First-principles data

- TlNpSe2F (P21/m): r²SCAN+rVV10 m*_e (∥ layers) 7.3 m_0, electron effective mass for density of states calculations 16 m_0, 300 K effective density of conduction-band states N_C 1.7e+21 cm⁻³, energy distance to the next-lowest conduction band with the same spin orientation 0.00 eV, hole effective mass 3.8 m_0, intralayer hole effective mass 2.6 m_0
- ZrAgCl5 (C2/c, #15): r²SCAN+rVV10 m*_e (∥ layers) 0.92 m_0, electron effective mass for density of states calculations 2.7 m_0, 300 K effective density of conduction-band states N_C 1.1e+20 cm⁻³, energy separation between the two lowest conduction bands 0.11 eV, hole effective mass 7.1 m_0, intralayer hole effective mass 13 m_0
- Bi2SbS4I (C2/m): r²SCAN+rVV10 m*_e (∥ layers) 0.18 m_0, electron effective mass for density of states calculations 0.24 m_0, 300 K effective density of conduction-band states N_C 2.9e+18 cm⁻³, energy separation between the two lowest conduction bands 0.85 eV, hole effective mass 0.41 m_0, intralayer hole effective mass 0.38 m_0
- ordered Sn0.5Ge0.5S (Pm, #6): r²SCAN+rVV10 m*_e (∥ layers) 0.43 m_0, electron effective mass for density of states calculations 0.35 m_0, 300 K effective density of conduction-band states N_C 5.1e+18 cm⁻³, energy separation between the two lowest conduction bands 0.84 eV, hole effective mass 0.36 m_0, intralayer hole effective mass 0.44 m_0